{"compound": "GdNiGeSi", "space_group": "Cmcm", "method": "r²SCAN", "g(E_F) [per eV per atom]": 0.33}